With scalar-relativistic r2SCAN, we obtain for a single gas-phase pair of neutral Y and Xe atoms (lowest electronic state found, relative to the separate atoms) (remark: not checked against measurements) an interaction energy at a separation of 3.75 Å of 0.021 eV.